Calculated properties

Mn2FePtNiPd7 (Cm) by HSE06 (remark: doubtful: it includes the strain energy of another functional's geometry) → Mn2FePtNi8–Mn2FePtPd8 mixing energy (Cm endmembers as reference) -21.66 meV/atom
MnFe2Ni2 (0001) (#166), t_film = 8.0 Å by r2SCAN → ⟨dNN⟩ 2.372 Å, geometric slab thickness excluding atomic radii 6.765 Å, minimum interatomic distance 2.230 Å
Zr4Ru5Ga (P4/mmm) by r2SCAN → near-Fermi-level density of states (DOS, window half-width ≈ 0.4 eV) 0.270 states/eV per atom
Ag3Cd2BiO6 (010) (#12), t_film = 10.1 Å by PBEsol → γ_surf 0.54 J/m2